Simulation summary

Pb2BiTaO6 in R-3, ε_[11-20] = -2%, uniaxial | HSE06@PBE | calculated lowest direct bandgap 3.017 eV
Zn5S3SeTe in Imm2 | HSE06+D3(BJ) | calculated lowest direct bandgap 2.195 eV
Ba2SrTi3O9 in P4mm, ε_biax = +3% in the (100) plane | HSE06 | calculated lowest direct bandgap 3.829 eV
half-Heusler YNiBi | GW (G0W0 from PBE) | calculated lowest direct bandgap 1.071 eV